{"compound": "an O vacancy near the interface of amorphous ZrO2 on amorphous Al2O3", "system": "0.1 Å into the amorphous Al2O3 from interface 1, at a site bonded to 1 Al + 2 Zr", "method": "HSE06 hybrid DFT", "remark": "one site in one model; the glass itself may hold the carrier; the defect moves or rebonds away from this site; a lower structure may be missing; this method missed its lab check", "thermodynamic charge-state transition energy (+2/+1) measured from the valence band top of amorphous ZrO2 [eV]": 4.51, "E_CBM(a-ZrO2) − ε(+2/+1) [eV]": 0.56, "thermodynamic charge-state transition energy (+2/+1) measured from the valence band top of amorphous Al2O3 [eV]": 4.55, "E_CBM(a-Al2O3) − ε(+2/+1) [eV]": 0.89}